According to DFT (PBEsol), a (1 1 0)-oriented surface of MgIr4 (I4/m) (d_slab = 17.2 Å) has a density of states within about 0.2 eV of the Fermi level of 0.788 states/eV per atom.
According to DFT (r2SCAN), a slab cut parallel to the (10-10) plane of La3Bi2Se (thickness ≈ 12 Å, indices referred to the ordered cell, Sb substituted for the outermost Bi) has a density of states within about 0.2 eV of the Fermi level of 0.628 states/eV per atom.
According to DFT (r2SCAN), Sn3GeSi2 (Cm) has a density of states within about 0.2 eV of the Fermi level of 0.031 states/eV per atom.
According to optPBE-vdW, a (11-20)-oriented surface of ZrNb2MoN4 (P3m1) (d_slab = 7.5 Å) has a density of states within about 0.2 eV of the Fermi level of 0.492 states/eV per atom.